Simulation summary

ωB97X-D3(BJ) run on the transition state of the gas-phase addition WO2Cl2 + SiCl(CH3)3 → WO(Si(CH3)3(O))Cl3, singlet path finished: length of the breaking Si–Cl bond = 2.45 angstrom, bond order (Mayer) of the Si–Cl bond undergoing cleavage = 0.52, r(W–Cl) for the bond being formed = 2.48 angstrom, Mayer bond order of the developing tungsten–chlorine bond = 0.58, r(Si–O) for the bond being formed = 2.00 angstrom, Mayer bond order of the developing silicon–oxygen bond = 0.48
ωB97X-D3(BJ) run on protolytic elimination of HCl from SiHCl2OH + H2O to form SiHCl(OH)2 in the gas phase finished: d(Si-Cl) for the reacting bond of reactant 1 = 2.04 angstrom, first-reactant Mayer bond order for the Si–Cl bond that undergoes reaction = 1.18, Hirshfeld charge of Si in the first reactant = 0.41 e, second reactant's reacting H–O bond length = 0.96 angstrom, Mayer bond order in reactant 2 of the H–O bond involved in the reaction = 1.00
ωB97X-D3(BJ) run on transition state of the gas-phase ligand exchange CrO2Cl2 + SiH3N(CH3)2 → CrO2(N(CH3)2)Cl + SiH3Cl, S = 0 pathway finished: r(Si–Cl) for the bond being formed = 2.19 angstrom, Mayer bond order of the developing silicon–chlorine bond = 0.79
ωB97X-D3(BJ) run on the product complex of the gas-phase silylation MoCl4 + Si2Cl6 → Mo(SiCl3)Cl3 + SiCl4, triplet finished: Si–Cl distance (bond formed in the reaction) = 2.02 angstrom, Mayer bond order of the new Si–Cl bond made by the reaction = 1.22
ωB97X-D3(BJ) run on gas-phase silyl-transfer TS leading from the reactants VOCl3 and Si2Cl6 to the products VO(SiCl3)Cl2 and SiCl4, S = 0 pathway finished: r(Si–Cl) for the bond being formed = 2.32 angstrom, Mayer bond order of the developing silicon–chlorine bond = 0.65
ωB97X-D3(BJ) run on gas-phase protonolysis TS for SiH2ClF + HF → SiH2F2 + HCl, S = 0 pathway finished: length of the breaking Si–Cl bond = 2.31 angstrom, bond order (Mayer) of the Si–Cl bond undergoing cleavage = 0.77, length of the breaking H–F bond = 1.01 angstrom, bond order (Mayer) of the H–F bond undergoing cleavage = 0.70, r(Si–F) for the bond being formed = 1.97 angstrom, Mayer bond order of the developing silicon–fluorine bond = 0.48
ωB97X-D3(BJ) run on intermediate in the gas-phase exchange of ligands between IrCl3 and SiH2Cl2 to give IrHCl2 and SiHCl3, triplet, whose only reacting bonds are the old Ir-Cl and the new Ir-H finished: Si–Cl distance (bond formed in the reaction) = 3.07 angstrom, Mayer bond order of the new Si–Cl bond made by the reaction = 0.10